DFT results

amorphous Al2O3 surface with an OH density of 7.2 nm⁻², (diethylamino)trimethylsilane adsorbed, cell footprint 1.11 nm² by optB88-vdW//r2SCAN+rVV10 (remark: not checked against measurements; one patch of a glass that a learned potential made; the slab has a lower form) -> adsorption energy of the intact molecule, negative when bound -1.27 eV
H interstitial in amorphous In-Ga-O (In:Ga = 3:1), per-site values, averaged by DD-PBE0 + transition-state theory with r2SCAN prefactors (remark: a learned potential made the glass; not checked against measurements; in r2SCAN it would probably ionise first at some sites) -> base-10 logarithm of the transition-state-theory rate (per second) of the lowest-barrier H hop between metal neighbors, q = -1, 100 °C 3.2, base-10 logarithm of the transition-state-theory rate (per second) of the lowest-barrier H hop between metal neighbors, q = -1, 250 °C 5.9, base-10 logarithm of the transition-state-theory rate (per second) of the lowest-barrier H hop between metal neighbors, q = -1, 400 °C 7.5
molybdenum, point defect Al_Mo by PBEsol (remark: this method missed its lab check) -> hydrostatic strain-induced shift in formation energy at ΔV/V = -1.5% -37 meV, hydrostatic strain-induced shift in formation energy at ΔV/V = +1.5% 30 meV, change in defect formation energy at -2% biaxial strain in the (110) plane -61 meV, change in defect formation energy at +2% biaxial strain in the (110) plane 38 meV, change in defect formation energy at -1% strain under uniaxial stress along [100] -15 meV, change in defect formation energy at +1% strain under uniaxial stress along [100] 7 meV
amorphous In-Ga-Zn oxide (In:Ga:Zn = 1:2:1), O atom (bonded to 1 In, 1 Ga and 1 Zn; 3.45 Å from the defect) at interstitial H (charge -1; as H on metal; nearest metals Zn at 1.8 Å, In at 1.9 Å, Zn at 2.8 Å, Ga at 3.0 Å and Zn at 3.2 Å) by r2SCAN (remark: not checked against measurements; a learned potential made the glass; usually not the lowest form at this charge; includes a lasting rearrangement of the glass; without the cell's charged background, about 0.2 eV higher per unit of positive charge; with the core hole its sign may differ) -> initial-state ΔBE(O 1s) vs. the O mean in the defect-free film -0.18 eV, O 1s BE shift (initial state only, same atom, defective minus pristine) 0.12 eV
Li4Sr3Sb4 [Immm], r2SCAN-optimized geometry with lattice parameters a < b < c by LAK (remark: without dispersion, so weakly bound layers or chains may lie too far apart; its Fermi surface is small, so slight doping could change this greatly) -> a-axis ρ₀λ figure of merit in the constant-mean-free-path approximation 286 ×10⁻¹⁶ Ω m², resistivity–mean free path product for transport along b, constant-λ approximation 121 ×10⁻¹⁶ Ω m², resistivity–mean free path product for transport along c, constant-λ approximation 1590 ×10⁻¹⁶ Ω m², resistivity times electron mean free path (same λ for all states, from the directional mean of the conductivity) 242 ×10⁻¹⁶ Ω m²
abstraction reaction WBr5 + CH3 → WBr4 + CH3Br in the gas phase by ωB97M-V//ωB97X-D3(BJ) (remark: this method missed its lab check on transition metals' reaction enthalpies; strong spin-orbit coupling is left out) -> ΔH_rxn at 298 K -130.0 kJ mol⁻¹, molar Gibbs energy change on reaction at 100 °C and a pressure of 1 bar -130.1 kJ mol⁻¹, molar Gibbs energy change on reaction at 200 °C and a pressure of 1 bar -129.3 kJ mol⁻¹, molar Gibbs energy change on reaction at 300 °C and a pressure of 1 bar -128.1 kJ mol⁻¹, molar Gibbs energy change on reaction at 400 °C and a pressure of 1 bar -126.7 kJ mol⁻¹
the gas-phase ion-pair formation e⁻ + Mo(CF3)F5 → MoF5⁻ + CF3⁺ + e⁻ by r2SCAN-D4//ωB97X-D3(BJ) (remark: not checked against measurements) -> thermochemical onset at 0 K 7.41 eV
amorphous SiO2 with 4.1 OH per nm², reaction Ru(C6H6)(chd) → Ru(C6H6)* + chd (Ru(C6H6)(chd) = (benzene)(1,3-cyclohexadiene)ruthenium) at a full inhibitor layer of bis(dimethylamino)dimethylsilane (bound by SiMe2(NMe2)2 + H* → SiC4H12N* + C2H7N; 2.1 per nm²), 1.45 nm² cell, gas at 10 Pa by transition-state theory on HSE06-D3(BJ)//r2SCAN+rVV10 (remark: not checked against measurements; from a constrained structure, not a true saddle; includes a rearrangement of the surface; one patch of a glass that a learned potential made; the constraint may raise the top; the products lie above the transition state; the slab has a lower form; with estimated vibrations) -> log10(k/s⁻¹) from the adsorbed state at 250 °C -22.0
gas-phase reaction TiH(NEt2)3 → Ti(NEt2)2 + HNEt2 by transition-state theory on ωB97M(2)//PBE0-D3(BJ) (remark: not checked against measurements; the saddle lies below the separated products; the program warned about an electronic state; the products need a change of spin) -> log10[k∞(200 °C)/s⁻¹] -9.9, log10[k∞(300 °C)/s⁻¹] -5.8, log10[k∞(400 °C)/s⁻¹] -2.9
AlF3 adsorbed on Ir(111) by detailed balance with unit sticking on rev-vdW-DF2 (remark: this method missed its lab check on binding energies) -> log10 k_des (s⁻¹) at 200 °C 4.0, log10 k_des (s⁻¹) at 300 °C 6.1, log10 k_des (s⁻¹) at 400 °C 7.6
Ru(0001), with a quarter layer of O in hcp hollows (2×2), C atom (in C4F5; bonded to F and C, and to O of the surface) of reacted hexafluorobutadiene (split into F (on Ru) and C4F5 (on O and Ru)), coverage 0.99 per nm² by r2SCAN on r2SCAN+rVV10 geometries (remark: other products may be lower) -> net Bader charge of the carbon atom in the ground state 1.60 e, q_Bader(C) with the core hole (hole charge included) 0.49 e, change in adsorbate Bader electron population from the ground state to the core-hole state (overestimates electron transfer) 1.51
4H-silicon carbide, point defect Be_Si, most stable configuration of each charge state by r2SCAN (remark: not checked against measurements) -> lowest principal value of the force dipole tensor at defect charge q = -2, Fermi level at the top of the valence band (positive when it dilates the crystal) -3.6 eV, elastic dipole tensor, middle principal component, q = -2, EF at VBM, positive if the defect expands the lattice -3.6 eV, largest eigenvalue of the defect force-dipole tensor at charge -2, with the Fermi level at the valence band edge (positive when the defect expands the lattice) 4.6 eV
Si dangling bond (back-bonded to two Ge and one Si) near the HfO2/SiO2/Si0.75Ge0.25(001) interface with Si0.75Ge0.25 strained to Si, 0.6 Å into the Si0.75Ge0.25 from interface 4, the lower (001) face of Si0.75Ge0.25 against SiO2, total charge -1, reaction: Si-H + H in a bond of the channel → bare Si + H2 by HISS (remark: one path at one site in one model; the bonds that change differ from those named; the same calculation in HSE06 missed its lab check) -> energy of the initial state relative to the neutral dangling bond alone, H2 in the gas and an electron at the conduction edge of Si0.75Ge0.25 -0.85 eV, energy of the transition state relative to the neutral dangling bond alone, H2 in the gas and an electron at the conduction edge of Si0.75Ge0.25 0.43 eV, energy of the final state relative to the neutral dangling bond alone, H2 in the gas and an electron at the conduction edge of Si0.75Ge0.25 -0.04 eV
amorphous InGaZnO4 (cooled at 270 K/ps), O atom (neighbours Ga at 1.84 Å (which has 4 O), Zn at 2.02 Å (4 O), In at 2.03 Å (4 O); 3.01 Å from the defect) at an O vacancy (charge 0; the missing O was bonded to 1 In and 2 Zn; nearest metals Zn at 1.7 Å, Zn at 1.7 Å, In at 2.5 Å, Ga at 3.6 Å and Zn at 3.6 Å) by r2SCAN ΔSCF (remark: not checked against measurements; a learned potential made the glass) -> EB(O 1s) − ⟨EB(O 1s, defect-free film)⟩ 0.17 eV
hcp Ru(0001) / 6 atomic planes of O-terminated rutile RuO2(100) / hcp Ru(0001) junction, bottom → top, 12:5:12 surface cells, ε_max = 3%, close-packed rows ∥ by PBEsol + Landauer transport (remark: the same calculation in r2SCAN missed its lab check on sharp joins of pure metals; an idealized interface; a layer is distorted or partly rebuilt) -> Sharvin-corrected specific resistance 1.78 fΩ m², mean reflection coefficient for electrons 75.1 %, Landauer conductance per unit area 0.4228 ×10¹⁵ S/m²
free-standing α-Ga2O3(0001) slab (corundum, R-3c) with 6 cation layers, reference cell for hkl: 5.0 × 5.0 × 13.4 Å, adsorbate loading per face: 1 H2O per 22 Å² by LDA on r2SCAN+rVV10 geometries (remark: the same calculation in r2SCAN+rVV10 missed its lab check) -> surface energy σ (mean of both faces, relative to the crystal and free H2O at 0 K) 0.31 J/m², ΔE per adsorbed H2O with respect to the clean film (negative when adsorption is favored) -1.324 eV
cobalt [P63/mmc], random distribution of interstitial carbon, defect-to-lattice-site ratio 3.1:100, initial spin moments aligned parallel, no thermal displacements, directional average by r2SCAN + Kubo-Greenwood on PBEsol geometries (remark: not checked against measurements; functionals differ widely on it; this functional tends to overestimate metals' moments) -> residual resistivity ρ_↑ of the spin channel parallel to the initial magnetic moments 35 uOhm cm, single-spin-channel residual resistivity ρ0 (spin antiparallel to the initial magnetisation) 49 uOhm cm
IrAl [Pm-3m], free-standing (110) slab, 0.21 nm thick,, conduction along [001] at 300 K, thickness of 1 atomic plane by r2SCAN (remark: not checked against measurements; magnetic here, unlike the bulk, perhaps spuriously) -> ballistic conductance per unit width 3.93 G₀/nm, G_ballistic/A 1.44 ×10¹⁵ S/m², ballistic conductance per unit area relative to bulk 4.46, ratio of electrical conductivity to that of the bulk for a common constant relaxation time 2.83, relative contribution of the majority spin channel to the total ballistic conductance 25 %
the first transition state in the aqueous cleavage of the Si-N bond of Si(NH2)3-NHSiF3 (a cluster model of silicon nitride) by OH⁻, 3 further explicit waters, etchant at 1 mol/L, associative path; at this point: Si-O forms and H transfer by ωB97M-V/SMD//B3LYP-D4 -> Wiberg bond index of the Si–N bond to the leaving group 0.62, IAO net charge q(Si) of the central atom 1.72 e, IAO charge on the leaving N -1.22 e, WBI(Si–O, forming) 0.22
non-crystalline In–Ga–Zn oxide with [In]:[Ga]:[Zn] = 5:1:6, In atom (bonded to 4 O at 2.05 to 2.10 Å), quenched sample no. 2, free of defects by r2SCAN with semicore states (remark: such values missed their lab check, which had only other elements; a learned potential made the glass) -> ¹¹⁵In NQCC (C_Q) 177 MHz
surface reaction cyclo[CH(SiH2)CHCHCHCH](ads) → Cp(ads) + SiH2(ads) on tetragonal MoSi2(112) with Si termination by harmonic transition-state theory on optB88-vdW//rev-vdW-DF2 (remark: the same calculation in rev-vdW-DF2 missed its lab check on barriers; the surface itself rearranges; no saddle, as the path falls straight to the products) -> lg(k_fwd/s⁻¹) at 200 °C 4.8, lg(k_fwd/s⁻¹) at 300 °C 6.7, lg(k_fwd/s⁻¹) at 400 °C 8.0, 300 °C reverse rate constant per site at unit coverages, log10(k/s⁻¹) 7.8
SiBrN(CH3)2/NbSi2(10-12) (Si-terminated) by r2SCAN+rVV10//rev-vdW-DF2 (remark: the same calculation in rev-vdW-DF2 missed its lab check) -> ΔEf (references: CH4(g), NH3(g), SiH4(g), HBr(g), H2(g)) -0.63 eV
Si-Br cleavage reaction between the HF2⁻ anion and halogen-etched silicon in aqueous media (cluster model: SiH2(SiH3)-Br), extra explicit waters: 3, etchant: 1 M, mechanism: associative by DLPNO-CCSD(T)/CBS//B3LYP-D4 plus ωB97M-V/SMD solvation (remark: this method missed its lab check; rough, as its top isn't a saddle) -> ΔG‡(25 °C, largest rise from reactants or any earlier minimum) 35.0 kJ mol⁻¹, lg(k/s⁻¹) per bond from Eyring theory at 25 °C and c(etchant) = 1 mol/L 6.7
gaseous CuEt, name: ethylcopper by ωB97M-V//ωB97X-D3(BJ) (remark: not checked against measurements) -> vertical ionization potential 8.28 eV, AIE 8.02 eV, EA (vertical) 0.25 eV, adiabatic electron affinity (AEA) 0.31 eV, anion VDE 0.33 eV
AbA BcB AbA BcB polytype of 4-layer WS2, stacking order: bottom → top, anions: uppercase by r2SCAN+rVV10 (remark: not checked against measurements) -> fraction of the CBM probability density in layer 1 from the bottom 15 %, fraction of the CBM probability density in layer 2 from the bottom 29 %, fraction of the CBM probability density in layer 3 from the bottom 42 %, fraction of the CBM probability density in layer 4 from the bottom 14 %
unsupported 8-cation-layer (110) slab cleaved from ferroelectric o-HfO2 (Pca21), P ∥ c, 3 HF(ads) per face, 36 Å² cell by r2SCAN+rVV10 (remark: not checked against measurements; sensitive to the arrangement of H; the k-mesh can miss a band edge) -> average bulk-based EA of the two surfaces 2.89 eV
amorphous In-Ga-Zn oxide (In:Ga:Zn = 1:3:6), O atom (bonded to 3 Ga; 2.65 Å from the defect) at interstitial H (charge -1; as H on metal; nearest metals Ga at 1.6 Å, Zn at 2.1 Å, In at 2.7 Å, Zn at 3.2 Å and Ga at 3.3 Å) by LAK on r2SCAN geometries (remark: such values missed their lab check; a learned potential made the glass; usually not the lowest form at this charge; includes a lasting rearrangement of the glass) -> ¹⁷O quadrupolar coupling constant C_Q 4.76 MHz
pair of bare Mo(110) and, as its reference, amorphous SiO2 with 4.1 OH/nm², initial uptake of bis(diethylamino)silane after the inhibitor aniline (100 Pa; a layer with a one-molecule gap in each cell wherever it stays), 10 Pa precursor partial pressure by transition-state theory on r2SCAN+rVV10 (no better than guessing on published processes) (remark: this method missed its lab check on sticking probabilities; first steps on ideal surfaces, not a film's selectivity; one patch of a glass that a learned potential made; the reference surface relaxed to a lower form; the slab has a lower form; this approach missed its lab check on selectivity; uptake on Mo(110) may be too high) -> log10 of the uptake rate ratio of Mo(110) to SiO2 at 150 °C 0.3, log10 of the uptake rate ratio of Mo(110) to SiO2 at 250 °C 1.5, log10 of the uptake rate ratio of Mo(110) to SiO2 at 350 °C 2.6
amorphous In-Ga mixed oxide with a molar In-to-Ga ratio of 2:1, Ga atom (neighbours O at 1.82, 1.86 and 1.88 Å; nearest metal In at 3.25 Å; 2.13 Å from the defect) with the most spin in its sphere at an O vacancy (charge +1; the missing O was bonded to 1 In and 2 Ga; nearest metals Ga at 2.1 Å, Ga at 2.5 Å, In at 2.6 Å, In at 3.3 Å and Ga at 3.3 Å) by r2SCAN (remark: not checked against measurements; a learned potential made the glass; it may ionize in a larger cell; this method's Ga and In couplings were 30 to 70% too small in two measured radicals; the isotropic part lacks core polarization; this form is never the stable one in HSE06) -> Fermi contact term of the ⁶⁹Ga nucleus 2232 MHz, ⁶⁹Ga principal HFCC (smallest in magnitude) 2173 MHz, principal ⁶⁹Ga HFCC (middle in magnitude) 2174 MHz, principal ⁶⁹Ga HFCC (largest in magnitude) 2349 MHz
gaseous FeOCl, name: chlorooxoiron by ωB97M-V//ωB97X-D3(BJ) (remark: not checked against measurements; a ground state's spin is unsure; spin-contaminated) -> vertical ionization potential 10.95 eV
zinc-blende Si0.5Ge0.5, point defect C_i, an ordered alloy, charge -1, spin 1/2, about Cs symmetry, nucleus: Si with 1 C at 1.78 Å and 3 Ge at 2.37 to 2.49 Å, 3.07 Å from the atom with the most spin by r2SCAN on HSE06 geometries (remark: the isotropic part lacks core polarization) -> isotropic HFCC of ²⁹Si -72.9 MHz, anisotropic part b of the silicon-29 hyperfine interaction (where A∥ = a + 2b) -1.23 MHz
the reaction SiH3N(CH3)2* → N(CH3)2* + SiH3* on Si-terminated C49-TiSi2(021) (axes a < c < b) by r2SCAN+rVV10//rev-vdW-DF2 (remark: not checked against measurements; the surface itself rearranges) -> ΔrE for separately adsorbed species -0.71 eV